DFT results

H₂ILa (R3̄m, #166), sheet, 2 layers / optB88-vdW / electron affinity 3.82 eV
Ge₃Si₂Sn (C222₁, #20) / PET-OMat-S (machine-learned potential) / volume 24.3 Å³/atom
Hg₂MgS₃ (Cm, #8) / LDA / energy of formation -0.84 eV/atom
BaIn₂Te₄ (P4/nbm, #125) / r2SCAN / hole mass (harmonic mean over directions) 0.711 m_e
In₂MgO₆Sn (R3, #146) / GW (G0W0 from r2SCAN) / computed widest gap near the Fermi level 3.466 eV / computed gap between filled and empty levels 3.466 eV
Rh₃Sn₄(101̄1) slab (R3̄m, #166), 3.5 Å film / PBEsol / computed band gap 0.00 eV
O₂SrZn(100) slab (Pnma, #62), 11.6 Å film / BEEF-vdW (remark: doubtful: it includes the strain energy of another functional's geometry) / surface energy 1.12 J/m2
HfN₃NbZr (P6̄m2, #187), Sn substitutional on Hf, 1 in 8 / r2SCAN+SOC / density of states within about 0.4 eV of the Fermi level 0.267 states/eV per atom
Al₇Co₂GeMn₆ (Amm2, #38), close pair / r2SCAN / density of states within about 0.4 eV of the Fermi level 0.474 states/eV per atom / spin polarisation near the Fermi level -20.42 % / net spin moment of the cell 31.96 μB / largest spin moment on one atom 2.958 μB / interaction energy of the pair (negative for attraction) 0.264 eV
Cs₂F₅Hg (P4/mmm, #123), neutral vacancy on the F sublattice (5-fold site), 32-atom cell / BEEF-vdW / density of states within about 0.4 eV of the Fermi level 0.404 states/eV per atom
tetragonal O₄TiZn₂, P substitutional on Zn (4-fold site), 1 in 8 / GW (G0W0 from r2SCAN) (remark: doubtful) / computed widest gap near the Fermi level 1.869 eV; vs experimental value: undoped O4TiZn2 (cubic inverse spinel, Fd-3m): optical gap = 3.44 eV (direct Tauc plot, phase assigned within multiphase powder, diffuse reflectance Tauc plot)
AgO₆Pd₃ (Cmmm, #65) / r2SCAN / volume 11.5 Å³/atom